Computed values

Crystal; Case; Functional; E_def of the sheet [eV]
one Rh atom on a free-standing h-BN sheet, one layer thick, with a 21.8° grain boundary built from 5-7 dislocation cores with B-B bonds; saddle-point geometry for through-sheet diffusion; r²SCAN+rVV10; 6.85
one Pt atom on free-standing pristine monolayer 1T-TiS2; at the transition state for passing through; r²SCAN+rVV10; 3.15
one Ir atom on free-standing monolayer 1T-HfS2 with one S vacancy in the upper face; at the transition state for passing through; r²SCAN+rVV10; 1.64
single Mn atom on freestanding pristine monolayer 1H-MoTe2; saddle-point geometry for through-sheet diffusion; r²SCAN+rVV10; 1.54
Pd single atom on pristine 1T-phase PtSe2 monolayer, free-standing; saddle-point geometry for through-sheet diffusion; r²SCAN+rVV10; 4.95
Ni single atom on pristine 1T-phase HfS2 monolayer, free-standing; saddle-point geometry for through-sheet diffusion; r²SCAN+rVV10; 1.98
one Ni adatom on free-standing monolayer 1H-MoS2 carrying a columnar O double substitution of S; saddle-point geometry for through-sheet diffusion; r²SCAN+rVV10; 6.11
Bi (single atom) / free-standing pristine 1L GaSe; saddle-point geometry for through-sheet diffusion; r²SCAN+rVV10; 4.29
single Rh atom on freestanding pristine monolayer 1H-TaS2; saddle-point geometry for through-sheet diffusion; rev-vdW-DF2; 3.81
one Y atom on free-standing monolayer 1T-SnS2 with two S vacancies, one in each face and as close as they can be; at the transition state for passing through; r²SCAN+rVV10; 4.50
single Ti atom on freestanding pristine monolayer 1H-MoSe2; saddle-point geometry for through-sheet diffusion; r²SCAN+rVV10; 5.19
Pt adatom on free-standing 1H-TaS2 monolayer with a Ta monovacancy; saddle-point geometry for through-sheet diffusion; rev-vdW-DF2; 0.57
Pt adatom on free-standing 1H-MoSe2 monolayer with a Mo monovacancy; saddle-point geometry for through-sheet diffusion; r²SCAN+rVV10; 0.31
1T-SnS2 monolayer, free-standing, with one top-side S point vacancy and one Li atom; saddle-point geometry for through-sheet diffusion; r²SCAN+rVV10; 1.85
single Ir atom on freestanding pristine monolayer 1H-MoS2; saddle-point geometry for through-sheet diffusion; r²SCAN+rVV10; 7.39
one W atom on free-standing monolayer 1H-MoS2 with one S vacancy in the top face, under 6% biaxial tensile strain; saddle-point geometry for through-sheet diffusion; r²SCAN+rVV10; 2.26